Calculated properties

Compound	Space group	System	Method	Result
TiNbMo₃Al	Amm2	-	GGA-PBEsol	minimum optical phonon frequency ω_min at the Γ point (imaginary modes negative) 81.57 1/cm
Cu₄Si	Im-3m	-	PET-MAD-S 1.6 (machine-learned potential)	minimum optical phonon frequency ω_min at the Γ point (imaginary modes negative) -94.20 1/cm
ScRu3C	Pm-3m	-	HSE	minimum optical phonon frequency ω_min at the Γ point (imaginary modes negative) 167.1 1/cm
TaWMo₂N₄	Amm2	-	GGA-PBEsol	minimum optical phonon frequency ω_min at the Γ point (imaginary modes negative) 119.4 1/cm; EPC constant λ 1.033; electronic mean free path at room temperature 3.095 nm
MgZr₃C	Pm-3m	-	GGA-PBEsol	minimum optical phonon frequency ω_min at the Γ point (imaginary modes negative) 173.3 1/cm
La₂Cu	I4/mcm	-	PET-OMat-S (machine-learned potential)	minimum optical phonon frequency ω_min at the Γ point (imaginary modes negative) 27.48 1/cm
Sr₂SiF₈	C2/m	-	r²SCAN	minimum optical phonon frequency ω_min at the Γ point (imaginary modes negative) 77.39 1/cm; mean high-frequency relative permittivity 2.036; long-wavelength refractive index n_∞ averaged over polarisation directions 1.427
BaIn₂Ga₂	I4/mmm	P = 2 GPa	HSE	minimum optical phonon frequency ω_min at the Γ point (imaginary modes negative) 27.81 1/cm
ZrSe₃	P2₁/m	+1% axial strain in the [010] direction	r2SCAN+D3(BJ)	minimum optical phonon frequency ω_min at the Γ point (imaginary modes negative) 47.74 1/cm
IrRhZnAl	F-43m	-	optB88-vdW	minimum optical phonon frequency ω_min at the Γ point (imaginary modes negative) 166.6 1/cm
ordered Ta₀.₅Nb₁.₅Sn	Amm2	-	PET-OMat-S (machine-learned potential)	minimum optical phonon frequency ω_min at the Γ point (imaginary modes negative) 87.61 1/cm
Cu₅ZnSe	P4/mmm	-	GGA-PBEsol	minimum optical phonon frequency ω_min at the Γ point (imaginary modes negative) 100.2 1/cm; phonon resistivity ρ_ph perpendicular to c at room temperature 15.76 micro-ohm cm; c-axis electron-phonon resistivity at room temperature 10.52 micro-ohm cm; EPC constant λ 0.394; electronic mean free path at room temperature 9.196 nm
TaRhPdAg	Pmmm	-	optPBE-vdW	minimum optical phonon frequency ω_min at the Γ point (imaginary modes negative) 78.91 1/cm
AgCuZnSnTe₄	I-4	-	r²SCAN	minimum optical phonon frequency ω_min at the Γ point (imaginary modes negative) 40.73 1/cm; average κ_L at room temperature 3.344 W/(m K); κ_L perpendicular to c at room temperature 3.524 W/(m K); phonon thermal conductivity along the c-axis at room temperature 2.982 W/(m K); directionally averaged lattice thermal conductivity at room temperature without isotope scattering 3.375 W/(m K)
Sc₂SbAsO₆	R3m	-1.6% isotropic strain within the (10-10) plane	r²SCAN	minimum optical phonon frequency ω_min at the Γ point (imaginary modes negative) 72.54 1/cm
ScAgCd₂	Fm-3m	+1.6% isotropic strain within the (111) plane	HSEsol	minimum optical phonon frequency ω_min at the Γ point (imaginary modes negative) 97.43 1/cm
GaO	Immm	-	r²SCAN	minimum optical phonon frequency ω_min at the Γ point (imaginary modes negative) 155.9 1/cm; average κ_L at room temperature 16.88 W/(m K); directionally averaged lattice thermal conductivity at room temperature without isotope scattering 16.99 W/(m K)
NaTiSe₂	I-4m2	-	GGA-PBEsol	minimum optical phonon frequency ω_min at the Γ point (imaginary modes negative) 47.95 1/cm
SrCO₃	R3m	+2% axial strain in the [1-100] direction	HSE	minimum optical phonon frequency ω_min at the Γ point (imaginary modes negative) 80.69 1/cm
CaMg5As4	P-3m1	-	optB88-vdW	minimum optical phonon frequency ω_min at the Γ point (imaginary modes negative) 54.76 1/cm
ScB2C2	I4/mcm	-	GGA-PBEsol	minimum optical phonon frequency ω_min at the Γ point (imaginary modes negative) 188.4 1/cm; phonon resistivity ρ_ph perpendicular to c at room temperature 19.80 micro-ohm cm; c-axis electron-phonon resistivity at room temperature 17.57 micro-ohm cm; EPC constant λ 0.605; electronic mean free path at room temperature 6.994 nm
ordered Ga₀.₅Al₀.₅N	P4/nmm	-	GGA-PBEsol	minimum optical phonon frequency ω_min at the Γ point (imaginary modes negative) 157.0 1/cm; average κ_L at room temperature 18.05 W/(m K); κ_L perpendicular to c at room temperature 20.27 W/(m K); phonon thermal conductivity along the c-axis at room temperature 13.62 W/(m K); directionally averaged lattice thermal conductivity at room temperature without isotope scattering 18.14 W/(m K)
Cu2GaAlSe4	I-4	-	GGA-PBEsol	minimum optical phonon frequency ω_min at the Γ point (imaginary modes negative) 62.40 1/cm
ZrV₃	Fm-3m	cell parameters taken from TiV₃	r²SCAN	minimum optical phonon frequency ω_min at the Γ point (imaginary modes negative) 159.0 1/cm